First-principles data

the reaction SiH2Cl* → SiH2* + Cl* on Cu(111) was studied in harmonic transition-state theory on r²SCAN+rVV10//rev-vdW-DF2 (remark: the same calculation in rev-vdW-DF2 missed its lab check on barriers), where its log10 kf(200 °C) in s⁻¹ equals 10.2, its log10 kf(300 °C) in s⁻¹ equals 10.6, its log10 kf(400 °C) in s⁻¹ equals 10.9 and its log₁₀(k_−1/s⁻¹), reverse step, per site with θ = 1 for each reacting adsorbate, T = 300 °C equals 9.2.

the conversion of surface-bound Al(CH3)3Cl and WCl4 into surface-bound Al(CH3)2Cl and W(CH3)Cl4 on W(110) was studied in harmonic transition-state theory on r²SCAN+rVV10//rev-vdW-DF2 (remark: the same calculation in rev-vdW-DF2 missed its lab check on barriers; a bond is so stretched that an adsorbate may be little more than its pieces; the barrier may be far too high, as the path may not begin at the reactant's lowest pose; the path may not begin at the reactant's pose; only an estimate, as no saddle converged), where its log10 of the forward rate constant in site⁻¹ s⁻¹ at 200 °C and unit coverages equals -7.1, its log10 of the forward rate constant in site⁻¹ s⁻¹ at 300 °C and unit coverages equals -3.4 and its log10 of the forward rate constant in site⁻¹ s⁻¹ at 400 °C and unit coverages equals -0.8.

the formation of NH* and OH* from NH2* and O* on the Si-terminated (011) facet of IrSi (unit cell with b < a < c) was studied in harmonic transition-state theory on rev-vdW-DF2 (remark: this method missed its lab check on barriers; a lower minimum lies just before the saddle), where its log10 of the forward rate constant in site⁻¹ s⁻¹ at 200 °C and unit coverages equals 12.2, its log10 of the forward rate constant in site⁻¹ s⁻¹ at 300 °C and unit coverages equals 12.1 and its log10 of the forward rate constant in site⁻¹ s⁻¹ at 400 °C and unit coverages equals 12.1.

the reaction Si3H8* + F* → SiH3SiH2SiH2* + HF* on Si-terminated Mo3Si(110) was studied in harmonic transition-state theory on optB88-vdW//rev-vdW-DF2 (remark: the same calculation in rev-vdW-DF2 missed its lab check on barriers), where its log10 of the forward rate constant in site⁻¹ s⁻¹ at 200 °C and unit coverages equals -3.7, its log10 of the forward rate constant in site⁻¹ s⁻¹ at 300 °C and unit coverages equals -0.7 and its log10 of the forward rate constant in site⁻¹ s⁻¹ at 400 °C and unit coverages equals 1.4.

Within harmonic transition-state theory on RPBE//rev-vdW-DF2, the Ru(C2H5)(CO)* fragmentation step giving Ru(CO)* + C2H5* on an Ru(0001) slab is found to have a log10 kf(200 °C) in s⁻¹ of 5.8, a log10 kf(300 °C) in s⁻¹ of 7.1, a log10 kf(400 °C) in s⁻¹ of 8.0 and a log₁₀(k_−1/s⁻¹), reverse step, per site with θ = 1 for each reacting adsorbate, T = 300 °C of 10.0.

Within harmonic transition-state theory on optB88-vdW//rev-vdW-DF2, the surface reaction AlF* ⟶ Al* + F* on the Al/Ni-terminated NiAl(110) slab (remark: the same calculation in rev-vdW-DF2 missed its lab check on barriers) is found to have a log10 kf(200 °C) in s⁻¹ of -0.3, a log10 kf(300 °C) in s⁻¹ of 2.0, a log10 kf(400 °C) in s⁻¹ of 3.6, a log₁₀(k_−1/s⁻¹), reverse step, per site with θ = 1 for each reacting adsorbate, T = 300 °C of 12.5 and a log10 γ at 300 °C, γ = reaction probability per gas-surface collision of 0.0.

SiH3* dissociation to SiH2* + H* at the (111) surface of molybdenum was studied in harmonic transition-state theory on rev-vdW-DF2 (remark: this method missed its lab check on barriers), where its log10 kf(200 °C) in s⁻¹ equals 10.8, its log10 kf(300 °C) in s⁻¹ equals 11.3, its log10 kf(400 °C) in s⁻¹ equals 11.6 and its log₁₀(k_−1/s⁻¹), reverse step, per site with θ = 1 for each reacting adsorbate, T = 300 °C equals 8.6.

SiHF* dissociation to SiF* + H* at the (211) surface of rhodium was studied in harmonic transition-state theory on rev-vdW-DF2 (remark: this method missed its lab check on barriers), where its log10 kf(200 °C) in s⁻¹ equals 11.1, its log10 kf(300 °C) in s⁻¹ equals 11.4, its log10 kf(400 °C) in s⁻¹ equals 11.6 and its log₁₀(k_−1/s⁻¹), reverse step, per site with θ = 1 for each reacting adsorbate, T = 300 °C equals 0.9.

the reaction Cu(dmap)2* → Cu(CH3N(CH3)CH2CH(CH2)O)(dmap)* + H* on Al-terminated θ-CuAl2(001) precovered with 5.5 CH3 per nm² (1.83 nm² cell, dmap: 1-dimethylamino-2-propoxide) was studied in harmonic transition-state theory on RPBE//rev-vdW-DF2 (remark: the surface itself rearranges; the layer rearranges into a higher form than its reference, and a lower one may exist; may be too fast, as any rise to the separated fragments isn't counted), where its log10 kf(200 °C) in s⁻¹ equals -4.5, its log10 kf(300 °C) in s⁻¹ equals -1.5, its log10 kf(400 °C) in s⁻¹ equals 0.7 and its log10(reaction probability per collision from the gas) at 300 °C, site blocking by the layer ignored equals -16.9.

Within harmonic transition-state theory on r²SCAN+rVV10//rev-vdW-DF2, the decomposition of adsorbed Ti(CH3CH(CH2)CH3)I3 to adsorbed TiI3 and CH3CH(CH2)CH3 on the aluminum-terminated (110) surface of γ-TiAl (remark: the same calculation in rev-vdW-DF2 missed its lab check on barriers; the slab's lower magnetic state isn't used) is found to have a log10 kf(200 °C) in s⁻¹ of 8.6, a log10 kf(300 °C) in s⁻¹ of 9.3, a log10 kf(400 °C) in s⁻¹ of 9.8 and a log₁₀(k_−1/s⁻¹), reverse step, per site with θ = 1 for each reacting adsorbate, T = 300 °C of 8.8.

the reaction Al(CH3)2* + RhCl(CO)2* → Al(CH3)2Cl* + Rh(CO)2* on Al/Rh-terminated RhAl(110) was studied in harmonic transition-state theory on r²SCAN+rVV10//rev-vdW-DF2 (remark: the same calculation in rev-vdW-DF2 missed its lab check on barriers), where its log10 of the forward rate constant in site⁻¹ s⁻¹ at 200 °C and unit coverages equals 9.8, its log10 of the forward rate constant in site⁻¹ s⁻¹ at 300 °C and unit coverages equals 10.6, its log10 of the forward rate constant in site⁻¹ s⁻¹ at 400 °C and unit coverages equals 11.2 and its log₁₀(k_−1/s⁻¹), reverse step, per site with θ = 1 for each reacting adsorbate, T = 300 °C equals 4.3.

Within harmonic transition-state theory on rev-vdW-DF2, the reaction (CH3)3CN* → CH3C(CH2)(CH3)N* + H* on Si-terminated tetragonal MoSi2(112) (remark: this method missed its lab check on barriers) is found to have a log10 kf(200 °C) in s⁻¹ of -5.0, a log10 kf(300 °C) in s⁻¹ of -1.9 and a log10 kf(400 °C) in s⁻¹ of 0.3.

Within harmonic transition-state theory on optB88-vdW//rev-vdW-DF2, loss of the CF3C(O)CC(CF3)O ligand from Ir(CF3C(O)CC(CF3)O)* to the Ir(211) surface, leaving Ir* (remark: the same calculation in rev-vdW-DF2 missed its lab check on barriers; the barrier may be too low, as DFT didn't follow the whole path) is found to have a log10 kf(200 °C) in s⁻¹ of 3.5, a log10 kf(300 °C) in s⁻¹ of 5.2, a log10 kf(400 °C) in s⁻¹ of 6.3 and a log₁₀(k_−1/s⁻¹), reverse step, per site with θ = 1 for each reacting adsorbate, T = 300 °C of 4.9.

CH3N(CH2)CH2CH(CH3)O* dissociation to CH3N(CH)CH2CH(CH3)O* + H* at the (111) surface of nickel was studied in harmonic transition-state theory on rev-vdW-DF2 (remark: this method missed its lab check on barriers), where its log10 kf(200 °C) in s⁻¹ equals 8.0, its log10 kf(300 °C) in s⁻¹ equals 8.9, its log10 kf(400 °C) in s⁻¹ equals 9.6 and its log₁₀(k_−1/s⁻¹), reverse step, per site with θ = 1 for each reacting adsorbate, T = 300 °C equals 6.1.

bond scission in SiH3SiHSiH3* giving SiH3SiH* and SiH3* on C49-TiSi2(021) terminated by Si atoms (lattice constants a < c < b) was studied in harmonic transition-state theory on optB88-vdW//rev-vdW-DF2 (remark: the same calculation in rev-vdW-DF2 missed its lab check on barriers; the saddle has no imaginary mode on a rigid slab), where its log10 kf(200 °C) in s⁻¹ equals 7.7, its log10 kf(300 °C) in s⁻¹ equals 8.6, its log10 kf(400 °C) in s⁻¹ equals 9.2 and its log₁₀(k_−1/s⁻¹), reverse step, per site with θ = 1 for each reacting adsorbate, T = 300 °C equals 5.2.

the reaction Al(C2H5)3Br* → Al(C2H5)3* + Br* on Al-terminated Al3Ta(110) was studied in harmonic transition-state theory on optB88-vdW//rev-vdW-DF2 (remark: the same calculation in rev-vdW-DF2 missed its lab check on barriers; the barrier may be too low, as DFT didn't follow the whole path), where its log10 kf(200 °C) in s⁻¹ equals 8.7, its log10 kf(300 °C) in s⁻¹ equals 9.4, its log10 kf(400 °C) in s⁻¹ equals 10.0 and its log₁₀(k_−1/s⁻¹), reverse step, per site with θ = 1 for each reacting adsorbate, T = 300 °C equals 8.4.